Computed values

formula & space group & system & functional & result \\
\hline
AsHfLa & P4/nmm & - & DFT-PBEsol & basal-plane ρλ 25.66 10⁻¹⁶ Ω m²; ρ$_0$ × λ (∥ c) 34.82 10⁻¹⁶ Ω m²; Hill-averaged Poisson ratio 0.326; v$_L$ (polycrystal) 3.781 km s⁻¹; isotropic aggregate V$_S$ 1.920 km s⁻¹; Debye temperature (elastic) 223.5 K \\
beta-tin & - & - & DFT-PBEsol & basal-plane ρλ 7.875 10⁻¹⁶ Ω m²; ρ$_0$ × λ (∥ c) 9.267 10⁻¹⁶ Ω m² \\
GaZn$_3$ & R$\bar{3}$m & - & DFT-PBEsol & basal-plane ρλ 6.143 10⁻¹⁶ Ω m²; ρ$_0$ × λ (∥ c) 8.542 10⁻¹⁶ Ω m² \\
Li$_2$SbSc & P4/mmm & on the lattice of ScAg2Sb & DFT-PBEsol & basal-plane ρλ 20.64 10⁻¹⁶ Ω m²; ρ$_0$ × λ (∥ c) 52.16 10⁻¹⁶ Ω m² \\